Computed values

| crystal | functional | remark | 200 °C forward rate constant per site at unit coverages, log10(k/s⁻¹) | 300 °C forward rate constant per site at unit coverages, log10(k/s⁻¹) | 400 °C forward rate constant per site at unit coverages, log10(k/s⁻¹) | log10 of the site-normalized backward rate constant in s⁻¹ at unit coverages, 300 °C |
|---|---|---|---|---|---|---|
| the reaction H2* + F* → HF* + H* on Ru(0001) | harmonic transition-state theory on rev-vdW-DF2 | this method missed its lab check on barriers | 8.1 | 8.8 | 9.3 | 9.4 |